First-principles data

## KHgS (#12)
optB88-vdW results
remark: doubtful
hole mass (harmonic mean over directions): 1.525 m_e

## LiNbIrAl (#216)
r²SCAN+SOC results
remark: doubtful: the gap is so narrow that the bands may be inverted
hole mass (harmonic mean over directions): 0.275 m_e

## FrZnI3 (#36)
r2SCAN results
remark: doubtful
hole mass (harmonic mean over directions): 0.912 m_e

## Mg3Sn5O8 (#35)
r²SCAN+D3(BJ) results
hole mass (harmonic mean over directions): 0.541 m_e

## Ga2SiTe (#122)
vdW-DF-C09 results
hole mass (harmonic mean over directions): 0.125 m_e

## ordered PbS0.2Se0.8 (#87)
WC results
hole mass (harmonic mean over directions): 0.122 m_e

## AsP5 (#8), atomically thin sheet, 3 layers
rev-vdW-DF2 results
hole mass (harmonic mean over directions): 0.315 m_e

## ordered Cs0.5Rb1.5GeCl3Br (#38)
LDA results
remark: doubtful
hole mass (harmonic mean over directions): 0.228 m_e